reaction Ru(C6H6)(chd)* → Ru(cyclo[CCHCHCHCHCH])(chd)* + H* on Ru(0001) precovered with 3.8 NH per nm², 1.59 nm² cell, chd: 1,3-cyclohexadiene by RPBE//rev-vdW-DF2 (remark: any barrier to entering the layer is left out) -> energy of the transition state relative to the gas-phase reactant 1.38 eV